First-principles data

| Crystal | Symmetry | Method | Total magnetic moment per atom [μB per atom] |
|---|---|---|---|
| Tl2Ti2O7 | Fd-3m | r2SCAN+rVV10 | 0.00 |
| Ba3Cu4Si2 | P-62m | r2SCAN | 0.00 |